Calculations on CaC2 (calcium carbide) (I4/mmm) (P = 6 GPa) with GW (G0W0@PBE) yield a theoretical band gap of 2.50 eV. Calculations on Ba2GeO4 (P21/c) with HSE06 yield a theoretical band gap of 5.82 eV. Calculations on Sr2CuP2O8 (C2/m) with GGA-PBEsol yield a max. atomic spin moment m_s of 0.603 Bohr magnetons and a median optical transition energy E_med of 10.06 eV. Calculations on CoIrCuZn (F-43m) with PBEsol+SOC yield a magnetic moment of 0.52 Bohr magnetons per atom. Calculations on Hg4Mg3Se2Te5 (R3m) with PET-OMAD-S (machine-learned potential) (remark: without LO-TO splitting) yield a highest Γ-point phonon frequency of 285 cm^-1. Calculations on Cu2HgSnSTe3 (Cm) ([010] axis strained uniaxially by +3%) with r²SCAN yield an a-axis length of 8.607 Å, a b of 8.890 Å, a c of 7.258 Å, a mass density of 6.348 g/cm³, an average nearest-neighbor distance of 2.490 Å and a min. Hg–1NN distance of 2.689 Å. Calculations on Rb2LiAlH6 (Fm-3m) with LAK yield a direction-averaged hole mass m_h (harmonic mean) of 0.754 m₀ and a median optical transition energy E_med of 7.441 eV. Calculations on Co6Sn5Al (Cmmm) (+3.6% biaxial strain in the (010) plane) with HSE06 yield an electronic DOS in a window of about ±0.4 eV centered on the Fermi energy of 0.214 states/eV per atom, a spin polarisation near the Fermi level of 13.72 % and a max. atomic spin moment m_s of 1.229 Bohr magnetons.